First-principles data

WC predicts that ordered Zr0.5Ti0.5WSi4 (C222) has a density of states within about 0.4 eV of the Fermi level of 0.318 states/eV per atom.
HSE06 predicts that a neutral Pd interstitial in Ba6Pt2PdAu (R3) (30-atom cell) has a density of states within about 0.4 eV of the Fermi level of 0.482 states/eV per atom.
HISS gives La2Pt4Ga3Si (P-4m2) a density of states within about 0.4 eV of the Fermi level of 0.433 states/eV per atom.
PBEsol gives Ge at the Si position in U3Si (I4/mcm) (12.5% Ge) a density of states within about 0.4 eV of the Fermi level of 2.178 states/eV per atom.
When MnCo2Si (Fm-3m) is measured, the ordered moment is 3.6 μB (L21, for Mn). r2SCAN predicts that L21 MnCo2Si has a density of states within about 0.4 eV of the Fermi level of 0.303 states/eV per atom, a spin polarisation near the Fermi level of 86.08 % and a largest spin moment on one atom of 3.149 μB.
LDA gives Hf2Ti2P5 (C2/m) a density of states within about 0.4 eV of the Fermi level of 0.407 states/eV per atom.
LDA gives Co3CuS8 (R-3) a density of states within about 0.4 eV of the Fermi level of 0.562 states/eV per atom.
r2SCAN gives Ga at the Al position in CrMn2Al (P4/mmm) (25% Ga) (remark: doubtful) a density of states within about 0.4 eV of the Fermi level of 0.636 states/eV per atom, a spin polarisation near the Fermi level of -35.68 %, a net spin moment of the cell of 16.54 μB and a largest spin moment on one atom of 3.727 μB.
WC gives Pd7Cu4In (P-1) a density of states within about 0.4 eV of the Fermi level of 0.601 states/eV per atom.
r2SCAN gives Mg4CoIr3Sn4 (I-42m) a density of states within about 0.4 eV of the Fermi level of 0.414 states/eV per atom, a shear modulus (Hill average) of 39.05 GPa, a Young's modulus (Hill average) of 102.7 GPa, a highest zone-centre vibration of the computed cell of 277.9 cm⁻¹, an energy of mixing from MgCoSn and MgIrSn in the P4/nmm structure of 3.702 meV/atom and a Poisson's ratio (Hill average) of 0.315.
LDA gives a neutral S vacancy (site 2 of 4) in Ta2WVS8 (Imm2) (24-atom cell) a density of states within about 0.4 eV of the Fermi level of 0.541 states/eV per atom.
r2SCAN+D3(BJ) gives Zr5Ti3N4 (Pmm2) a density of states within about 0.4 eV of the Fermi level of 0.493 states/eV per atom.
HSEsol predicts that Ti9NbZn2 (P4/mmm) has a density of states within about 0.4 eV of the Fermi level of 0.863 states/eV per atom.
r2SCAN+rVV10 gives a neutral Si monovacancy in ScNbSi (I4/mmm) (30-atom cell) a density of states within about 0.4 eV of the Fermi level of 0.837 states/eV per atom.
HSE06 gives Au at the Ni position in HfNiSi2 (P4/nmm) (1 in 8) a density of states within about 0.4 eV of the Fermi level of 0.442 states/eV per atom.
HSE06 predicts that neutral antisite Zn on the Sc sublattice in ScPt2Zn2Ga2 (R-3m) (28-atom cell) has a density of states within about 0.4 eV of the Fermi level of 0.309 states/eV per atom.
PBEsol predicts that InAl2PAs2 (C2/m) has a density of states within about 0.4 eV of the Fermi level of 0.373 states/eV per atom.
PBEsol predicts that HfZr4TiN6 (P3m1) has a density of states within about 0.4 eV of the Fermi level of 0.346 states/eV per atom.
PBEsol gives Y5Ga2Ge2 (Cm) a density of states within about 0.4 eV of the Fermi level of 0.700 states/eV per atom and an energy of mixing from Y5Ga4 and Y5Ge4 in the C2/m structure of -20.99 meV/atom.
LDA predicts that a neutral Ti monovacancy (11-fold site) in Ti5GaSi2 (I4/mcm) (32-atom cell) has a density of states within about 0.4 eV of the Fermi level of 1.127 states/eV per atom.
WC predicts that Bi substituting for Sn in Sr5Pd2Sn (Fmmm) (1 in 4) has a density of states within about 0.4 eV of the Fermi level of 0.572 states/eV per atom.
BLYP predicts that Hf3Cu6Ga5 (C2/m) has a density of states within about 0.4 eV of the Fermi level of 0.412 states/eV per atom.
r2SCAN gives a neutral Co vacancy in CoPt6Ni5 (P4/mmm) (48-atom cell) a density of states within about 0.4 eV of the Fermi level of 0.970 states/eV per atom, a spin polarisation near the Fermi level of -58.28 % and a largest spin moment on one atom of 2.221 μB.
r2SCAN gives Ba2Au2Al6Si3 (I4mm) a density of states within about 0.4 eV of the Fermi level of 0.297 states/eV per atom.
r2SCAN+rVV10 gives rock salt NbC a density of states within about 0.4 eV of the Fermi level of 0.350 states/eV per atom.
PBEsol gives Zn at the Ga position (site 2 of 3) in Y2RuNi3Ga4 (P-4m2) (1 in 16) a density of states within about 0.4 eV of the Fermi level of 0.614 states/eV per atom.
LDA predicts that W at the Si position in fluorite-type CoSi2 (1 in 16) has a density of states within about 0.4 eV of the Fermi level of 0.357 states/eV per atom.
HISS predicts that Ga at the Pt position in PtAg3 (P-6m2) (1 in 9) has a density of states within about 0.4 eV of the Fermi level of 0.255 states/eV per atom.
r2SCAN+SOC gives Zr at the Hf position in ordered Hf0.2Ti0.8N (I4/mmm) (1 in 5) a density of states within about 0.4 eV of the Fermi level of 0.412 states/eV per atom.
PBEsol gives a neutral Zn monovacancy in Sc4AgCu2Zn (R-3m) (32-atom cell) a density of states within about 0.4 eV of the Fermi level of 0.946 states/eV per atom.
BEEF-vdW predicts that La at the Ba position in Ba6Pt2Au (P-31m) (1 in 18) has a density of states within about 0.4 eV of the Fermi level of 0.777 states/eV per atom.
AM05 predicts that neutral antisite Hf on the Pd sublattice in SrHfPd2 (P4/mmm) (32-atom cell) has a density of states within about 0.4 eV of the Fermi level of 0.707 states/eV per atom.